Calculated properties

| formula | symmetry | system | functional | remark | heat of formation [eV/atom] |
|---|---|---|---|---|---|
| trigonal carbon diselenide | P-3m1 | - | r2SCAN meta-GGA | doubtful: it includes the strain energy of another functional's geometry | 1.47 |
| orthorhombic Pd3Ag2Pb | Cmmm | - | HSE06 hybrid DFT | doubtful: it includes the strain energy of another functional's geometry | -0.29 |
| monoclinic NbOBrI2 | C2/m | - | mBEEF | doubtful: it includes the strain energy of another functional's geometry | -1.35 |
| monoclinic In2IBr | C2/m | - | rev-vdW-DF2 | - | -0.63 |
| tetragonal Au5Zn4Ge | P4/mmm | - | rev-vdW-DF2 | doubtful: it includes the strain energy of another functional's geometry | -0.13 |
| orthorhombic LiCoCl3 | Cmc21 | FM state | HSE06+D3(BJ) | doubtful: it includes the strain energy of another functional's geometry | -1.61 |
| trigonal Ti3MoSi2 | P-3m1 | - | DFT (PBEsol) | - | -0.63 |
| trigonal RuNi6Ag3 | P3m1 | - | MACE-MPA-0 (machine-learned potential) | - | 0.22 |
| rhombohedral Pb5Hg2Se2Te5 | R3m | - | MACE-MPA-0 (machine-learned potential) | - | -0.33 |
| orthorhombic Al2B5N4As3 | Imm2 | - | GAM | doubtful: it includes the strain energy of another functional's geometry | 0.26 |
| Nb2Mo2CN2 | Imm2 | - | HSE06 hybrid DFT | - | -0.56 |
| trigonal TiSnPtS6 | P3m1 | - | RPA@r²SCAN | - | -0.86 |
| rhombohedral Mg4ZnTe5 | R-3m | - | r²SCAN+D4 | - | -0.84 |
| SrEuPd4Sn4 | P4mm | - | DFT (PBEsol) | - | -0.76 |
| AgCuSe | P63/mmc | - | PET-MAD-S 1.6 (machine-learned potential) | - | -0.05 |
| NbRu5PtAl5 | I-4m2 | - | SevenNet-l3i5 (machine-learned potential) | - | -0.75 |
| orthorhombic FeTl5Cd | Ama2 | - | GAM | doubtful: it includes the strain energy of another functional's geometry | 0.45 |
| orthorhombic BiSbOS2 | Cmc21 | - | r2SCAN meta-GGA | - | -0.65 |
| hexagonal Hf3Zr3FeBi2 | P-62m | - | HSE06 hybrid DFT | doubtful: it includes the strain energy of another functional's geometry | -0.24 |
| cubic CoRuAs | F-43m | - | rSCAN | doubtful: it includes the strain energy of another functional's geometry | 0.05 |
| cubic As4GeS8 | F-43m | - | rSCAN | - | -0.15 |
| rhombohedral Zr4AlN5 | R-3m | - | SOGGA | doubtful: it includes the strain energy of another functional's geometry | -1.75 |
| cubic PdIn2 | Fm-3m | - | DFT (PBEsol) | - | -0.41 |
| trigonal SiSn | P3m1 | - | MACE-MPA-0 (machine-learned potential) | - | 0.14 |
| SnGeSi8 | Imm2 | - | PET-MAD-S 1.6 (machine-learned potential) | - | 0.06 |
| hexagonal TaWMo2Co12 | P-6m2 | - | SCAN+rVV10 | doubtful: it includes the strain energy of another functional's geometry | 0.01 |
| orthorhombic FeCo10Ni | Pmm2 | - | HSE06 hybrid DFT | doubtful: the cell isn't fully relaxed | -0.09 |
| hexagonal ZrScP4 | P6/mmm | - | r2SCAN meta-GGA | - | -0.45 |
| trigonal Ni2InSn2 | P3m1 | - | r2SCAN meta-GGA | - | -0.08 |
| LaScAl2O6 | P-3m1 | - | MS0 | doubtful: it includes the strain energy of another functional's geometry | -3.34 |
| HoSb2O4Cl | P4/mmm | - | MACE-MPA-0 (machine-learned potential) | - | -2.19 |
| tetragonal CrCoCuCd | P4/nmm | - | r2SCAN meta-GGA | doubtful: it includes the strain energy of another functional's geometry | 0.39 |